Calculated properties

Crystal & Space group & Method & Maximum thickness-shear-mode (TSM) coupling coefficient k² [%] & Largest thin-film piezoelectric coefficient e31,f [C m⁻²] & max. energy harvesting FoM [GPa] \\
\hline
monoclinic stannous phosphite & Cc, #9 & r²SCAN+rVV10 and r²SCAN & 9.2 & 0.61 & 4.5 \\
hexagonal Sr₃Ta₆Si₄O₂₆ & P6̄2m, #189 & r2SCAN & 4.6 & 1.35 & 6.7 \\
monoclinic CuAlTeS & Cc, #9 & r2SCAN & 0.3 & 0.10 & 0.1 \\
half-Heusler HfPdSn & F-43m & r2SCAN & 0.1 & 0.13 & 0.1 \\
orthorhombic barium metaniobate & C222₁, #20 & r2SCAN & 0.1 & 0.23 & 0.2 \\
tetragonal ordered Sn₀.₅Ge₀.₅O₂ & I4₁md, #109 & r2SCAN & 0.1 & 0.19 & 0.2 \\
hexagonal platinum(IV) sulfide & P6₃mc, #186 & r²SCAN+rVV10 and r²SCAN & 1.1 & 0.08 & 0.07 \\
monoclinic CAS2 & P2₁, #4 & r2SCAN & 2.0 & 0.34 & 1.9 \\
monoclinic CaLaMgTaO₆ & Pc, #7 & r2SCAN & 0.2 & 0.33 & 0.5 \\
InAl4Sb5 & Imm2 & r²SCAN+rVV10 and r²SCAN & 0.2 & 0.09 & 0.1 \\
rhombohedral CoRh₂TiO₆ & R3, #146 & r²SCAN+U and HSE06 & 9.2 & 1.20 & 10.0 \\
huntite-type neodymium iron borate & - & r²SCAN+U and HSE06 & 13.1 & 1.76 & 25.4 \\